First-principles data

We ran PBEsol on strontium aluminum tantalate (space group P4/mmm, no. 123) and found that its calculated electronic band gap is 1.03 eV.
We ran rSCAN on Rh6ScC2S2 (space group Pm, no. 6) and found that its calculated electronic band gap is 0.00 eV.
We ran TPSS on gray tin (elemental tin) and found that its calculated electronic band gap is 0.00 eV. Experimentally, it has a band gap of 0.0 eV (α, 300 K).
We ran PBEsol on SnGe6Si3 (space group Cm, no. 8) (+2.4% uniaxial strain along [100], other dimensions held) and found that its calculated electronic band gap is 0.00 eV.
When NbTaLa2O8 (space group C2, no. 5) (-0.75% biaxial strain in the (100) plane) is calculated with PBEsol, the calculated electronic band gap is 3.73 eV.
We ran HSE06 on Mo2SSe3 (space group P3m1, no. 156) and found that its calculated electronic band gap is 1.20 eV.
We ran HSE06@PBE on AlBP2 (space group P1, no. 1) (Cm order) and found that its calculated electronic band gap is 1.23 eV.
When aluminium nitride (space group P6_3/mmc, no. 194) (+1.5% uniaxial strain along [11-20], other dimensions held) is calculated with HSEsol, the calculated electronic band gap is 6.12 eV. Experiment gives unstrained AlN (wurtzite, P63mc) a band gap of 6.2 eV (298 K).
When beta-quartz germanium(IV) oxide is calculated with PBE, the calculated electronic band gap is 3.00 eV. As measured, GeO2 (rutile, P42/mnm) has a band gap of 4.68 eV.
When Ba10As5ClBr4 (space group R-3m, no. 166) is calculated with PBEsol, the calculated electronic band gap is 1.02 eV.
We ran HSE06 on bct Si (space group I4/mmm) (remark: doubtful: the step to a band edge, which was taken from another method's bands, may not hold here) and found that its calculated electronic band gap is 0.76 eV. Experimentally, Si (diamond structure, Fd-3m) has a band gap of 1.1 eV (0 K).
When NaCl-type zinc telluride is calculated with r2SCAN+D3(BJ), the calculated electronic band gap is 0.00 eV. When ZnTe (F-43m) is measured, the band gap is 2.28 eV (298 K).
We ran HSE03 on silicon(IV) selenide (space group Ibam, no. 72) (-2.4% uniaxial strain along [001]) and found that its calculated electronic band gap is 2.11 eV. In the lab, unstrained SiSe2 (phase not stated) shows a band gap of 2.4 eV.
We ran HSE06@PBE on Hf3S4Se2 (space group P-3m1, no. 164) (+1.5% biaxial strain in the (0001) plane, other dimensions held) and found that its calculated electronic band gap is 1.55 eV.
When Si2CGe (space group Cm, no. 8) (-1.5% biaxial strain in the (001) plane, other dimensions held) is calculated with r²SCAN, the calculated electronic band gap is 0.00 eV.
We ran HSE06@PBE on Zn3HgSe4 (space group Cm, no. 8) and found that its calculated electronic band gap is 1.48 eV.